When the gas-phase ion-pair formation e⁻ + IrMe2 → IrMe⁺ + CH3⁻ + e⁻ is calculated with r2SCAN-D4//ωB97X-D3(BJ) (remark: not checked against measurements), the 0 K thermochemical limit for the reaction is 11.03 eV.
We ran r2SCAN-D4//ωB97X-D3(BJ) on the gas-phase ion-pair formation e⁻ + CH2=C=O → CH2C⁺ + O⁻ + e⁻ (parent molecule: ketene) (remark: not checked against measurements) and found that its 0 K thermochemical limit for the reaction is 17.23 eV.
We ran r2SCAN-D4//ωB97X-D3(BJ) on the gas-phase dissociative electron attachment e⁻ + GeCl2(CO) → GeCl2⁻ + CO (remark: not checked against measurements) and found that its 0 K thermochemical limit for the reaction is -1.39 eV.
When dissociative ionization of gas-phase SiH₂ClBr by electron impact to give SiH₂Cl⁺ + Br + 2e⁻ is calculated with PBE0-D3(BJ)//ωB97X-D3(BJ) (remark: not checked against measurements), the 0 K thermochemical limit for the reaction is 11.89 eV.
We ran r2SCAN-D4//ωB97X-D3(BJ) on the gas-phase dissociative electron attachment e⁻ + 1,4-C6H4(NH2)2 → C6H6N⁻ (SMILES Nc1cc[c]cc1) + NH2 (parent molecule: 1,4-diaminobenzene) (remark: not checked against measurements) and found that its 0 K thermochemical limit for the reaction is 3.36 eV.
When dissociative ionization of gaseous ZrBr by electron impact to form Zr⁺ + Br + 2 e⁻ is calculated with PBE0-D3(BJ)//ωB97X-D3(BJ) (remark: not checked against measurements; includes a large, rough spin-orbit shift; a ground state's spin is unsure; an atom's spin-orbit lowering may be too small), the 0 K thermochemical limit for the reaction is 10.70 eV.
When the gas-phase dissociative electron attachment e⁻ + AlH(OSiMe3) → AlH + OSiMe3⁻ is calculated with B2GP-PLYP-D3(BJ)//ωB97X-D3(BJ) (remark: not checked against measurements), the 0 K thermochemical limit for the reaction is 1.45 eV.
We ran ωB97M-V//ωB97X-D3(BJ) on the gas-phase ion-pair formation e⁻ + Si(iPr)Cl2 → Si(iPr)Cl⁺ + Cl⁻ + e⁻ (remark: not checked against measurements) and found that its 0 K thermochemical limit for the reaction is 7.90 eV.
We ran r2SCAN-D4//ωB97X-D3(BJ) on dissociative ionization of gas-phase SiF₂Br₂ by electron impact to give SiFBr₂⁺ + F + 2e⁻ (remark: not checked against measurements) and found that its 0 K thermochemical limit for the reaction is 14.48 eV.
We ran ωB97M-V//ωB97X-D3(BJ) on the gas-phase dissociative electron attachment e⁻ + OCH2CF3 → CF3⁻ + HCHO (parent molecule: 2,2,2-trifluoroethoxyl radical) (remark: not checked against measurements) and found that its 0 K thermochemical limit for the reaction is -0.94 eV.
We ran r2SCAN-D4//ωB97X-D3(BJ) on the gas-phase dissociative ionization e⁻ + MoCl(CO)5 → Mo(CO)5⁺ + Cl + 2 e⁻ (remark: not checked against measurements) and found that its 0 K thermochemical limit for the reaction is 11.06 eV.
We ran r2SCAN-D4//ωB97X-D3(BJ) on dissociative electron capture by Si(NH₂)₃ in the gas phase giving Si(NH₂)₂ + NH₂⁻ (remark: not checked against measurements) and found that its 0 K thermochemical limit for the reaction is 1.97 eV.
We ran B2GP-PLYP-D3(BJ)//ωB97X-D3(BJ) on Br⁻ formation from gas-phase VBr by electron attachment with loss of atomic V (remark: not checked against measurements; a ground state's spin is unsure) and found that its 0 K thermochemical limit for the reaction is 0.36 eV.
When the gas-phase dissociative ionization e⁻ + Si(SiMe3)Cl2 → Si(SiMe3)Cl⁺ + Cl + 2 e⁻ is calculated with CCSD(T)//ωB97X-D3(BJ) (remark: not checked against measurements), the 0 K thermochemical limit for the reaction is 11.11 eV.
When the loss of H⁻ from GeH(NH₂)₂ on gas-phase electron attachment to leave neutral Ge(NH₂)₂ is calculated with B2GP-PLYP-D3(BJ)//ωB97X-D3(BJ) (remark: not checked against measurements), the 0 K thermochemical limit for the reaction is 0.60 eV.
When Ir(NH₂)(g) + e⁻ → Ir(g) + NH₂⁻(g) is calculated with r2SCAN-D4//ωB97X-D3(BJ) (remark: not checked against measurements), the 0 K thermochemical limit for the reaction is 2.67 eV.
We ran CCSD(T)//ωB97X-D3(BJ) on dissociative ionization of gas-phase SiF₂(NH₃) by electron impact to give SiF(NH₃)⁺ + F + 2e⁻ (remark: not checked against measurements) and found that its 0 K thermochemical limit for the reaction is 12.43 eV.
When the loss of Cl⁻ from InCl₂(OSiH₃) on gas-phase electron attachment to leave neutral InCl(OSiH₃) is calculated with ωB97M-V//ωB97X-D3(BJ) (remark: not checked against measurements), the 0 K thermochemical limit for the reaction is 0.12 eV.
When the gas-phase dissociative ionization e⁻ + SiH2Et → SiH2⁺ + C2H5 + 2 e⁻ is calculated with B2GP-PLYP-D3(BJ)//ωB97X-D3(BJ) (remark: not checked against measurements), the 0 K thermochemical limit for the reaction is 11.52 eV.
When the gas-phase ion-pair formation e⁻ + ZrF4(OMe2) → ZrF3(OMe2)⁺ + F⁻ + e⁻ is calculated with PBE0-D3(BJ)//ωB97X-D3(BJ) (remark: not checked against measurements), the 0 K thermochemical limit for the reaction is 9.12 eV.
We ran r2SCAN-D4//ωB97X-D3(BJ) on the gas-phase dissociative ionization e⁻ + Se(OH)(OiPr) → Se(OH)⁺ + OiPr + 2 e⁻ (remark: not checked against measurements) and found that its 0 K thermochemical limit for the reaction is 11.44 eV.
We ran B2GP-PLYP-D3(BJ)//ωB97X-D3(BJ) on the EI fragmentation of gaseous Al(OH₂) to Al⁺ (Al(OH₂) + e⁻ → Al⁺ + H₂O + 2e⁻) (remark: not checked against measurements; a structure keeps a stray imaginary mode; the neutral has a lower form) and found that its 0 K thermochemical limit for the reaction is 6.18 eV.
When the gas-phase dissociative electron attachment e⁻ + Si(O)HBr → Si(O)H + Br⁻ is calculated with CCSD(T)//ωB97X-D3(BJ) (remark: not checked against measurements), the 0 K thermochemical limit for the reaction is 0.45 eV.
When the gas-phase ion-pair formation e⁻ + CH2SiMe3 → CH3Si(CH)(CH3)2⁺ (rearranged) + H⁻ + e⁻ (parent molecule: trimethylsilylmethyl radical) is calculated with r2SCAN-D4//ωB97X-D3(BJ) (remark: not checked against measurements), the 0 K thermochemical limit for the reaction is 9.40 eV.